Simulation summary

HfSnPtS6 in P3m1, Ti substituting for Sn, 1 in 4 by r²SCAN+D3(BJ) → substitution energy -2.38 eV
Hf3CrAl2C2 in P3m1, B_C center (next to 3 Cr and 3 Hf), 1 out of 8 by SevenNet-0 (machine-learned potential) → substitution energy -0.22 eV
chalcopyrite ZnGeP2, As_Zn center, 1 out of 8 by r²SCAN+rVV10 → substitution energy 3.45 eV
Ca4In2O in I4_1/amd, Mg_Ca center (13-fold site), 1 out of 16 by r2SCAN meta-GGA → substitution energy 0.80 eV
ordered TiTa0.5Nb0.5C2 in I4/mmm, Si_C center (next to 2 Nb, 2 Ta and 2 Ti), 1 out of 16 by r2SCAN meta-GGA → substitution energy 4.10 eV
Rh4CuZnGa2 in P4/mmm, Ag substituting for Cu, 1 in 4 by r²SCAN+D3(BJ)-ATM → substitution energy 0.97 eV
ordered W0.75Mo0.25S1.75Se0.25 in Pm, P_S center (site 6 of 7), 1 out of 28 by HSE06 hybrid DFT (remark: doubtful: it includes the strain energy of another functional's geometry) → substitution energy 2.03 eV
ordered MoS0.5Se0.75Te0.75 in P1, I_Te center (site 2 of 3), 1 out of 6 by HSE06+D3(BJ) (remark: doubtful: it includes the strain energy of another functional's geometry) → substitution energy 0.78 eV
KTlCl2 in P4/mmm, Sr_K center, 1 out of 8 by PBEsol+D3 → substitution energy -0.20 eV
Ca2MgO3 in P-3m1, P_O center (next to 3 Ca and 3 Mg), 1 out of 12 by MACE-MPA-0 (machine-learned potential) → substitution energy 6.57 eV
Pd4Ni2Ge2Si in Amm2, Ir_Pd center (site 1 of 3), 1 out of 16 by optB88-vdW (remark: doubtful: it includes the strain energy of another functional's geometry) → substitution energy 0.66 eV
Sc2PBi in P63/mmc, Sb substituting for Bi, 1 in 8 by OFR2 (remark: doubtful: it includes the strain energy of another functional's geometry) → substitution energy -0.53 eV
Hf2InN in R-3m, As_N center, 1 out of 7 by r²SCAN+SOC → substitution energy 3.52 eV
AgInTe2 in Pna2_1, Pb_In center, 1 out of 8 by TM (remark: doubtful: it includes the strain energy of another functional's geometry) → substitution energy 1.02 eV
ordered Cd0.125Zn0.875S0.75Se0.25 in P1, Te_Se center (next to 4 Zn), 1 out of 4 by DFT-LDA (remark: doubtful: it includes the strain energy of another functional's geometry) → substitution energy 0.89 eV
TaMoN in P4/nmm, Na_Ta center, 1 out of 8 by HSE06 hybrid DFT → substitution energy 2.21 eV
SnSi3 in P3m1, Sb substituting for Si (site 3 of 9), 1 in 27 by r2SCAN meta-GGA → substitution energy 0.74 eV
ordered Hf2In0.5Ga0.5N in P-6m2, O_N center, 1 out of 8 by r2SCAN meta-GGA (remark: doubtful) → substitution energy -0.67 eV
SrIrZn2 in R3m, Ba_Sr center, 1 out of 8 by HSE06 hybrid DFT → substitution energy 0.03 eV
Ba2Mg4InGa3 in P-4m2, Li substituting for Mg (site 2 of 3), 1 in 16 by HSE06 hybrid DFT (remark: doubtful: it includes the strain energy of another functional's geometry) → substitution energy 0.44 eV
ScAlGe in I4/mmm, Si substituting for Ge, 1 in 10 by DFT (PBEsol) → substitution energy 0.08 eV
Pd7Cu4Ga in P-3m1, Rh_Pd center (next to 6 Cu and 8 Pd), 1 out of 21 by HSE06 hybrid DFT (remark: doubtful: it includes the strain energy of another functional's geometry) → substitution energy 1.07 eV
CaMgGe in Pnma, As_Ge center, 1 out of 8 by r²SCAN+SOC (remark: doubtful: it includes the strain energy of another functional's geometry) → substitution energy -0.74 eV
Rb2ZnAsH in P21/m, Ga substituting for Zn, 1 in 6 by HSE06 hybrid DFT → substitution energy 0.61 eV